Calculated properties

According to DFT-PBEsol, the strontium calcium vanadium oxide Sr2CaV2O8 (Cm, no. 8) (remark: doubtful: two programs disagree under PBEsol) has a hole effective mass (harmonic mean over directions) of 2.755 mₑ.
At the TASK level, ordered Al0.25In0.5Ga0.25Te0.25Se0.25S0.5 (Pm, no. 6) shows a hole effective mass (harmonic mean over directions) of 0.596 mₑ.